When polar orthorhombic (Pca21) Hf0.5Zr0.5O2 with Mg on 6.25% of the cation sites and compensating vacancies on 3.12% of the O sites (clamped to the polar phase's (001) plane at -2% biaxial strain, in its own lowest orientation, one quasi-random Hf15Zr15Mg2O62 cell) is calculated with HSE06 on r2SCAN+rVV10 geometries (remark: not checked against measurements), the highest filled level relative to the polar Pca21 film's (aligned at the anions) is -0.08 eV and the lowest empty level relative to the polar Pca21 film's (aligned at the anions) is -0.16 eV.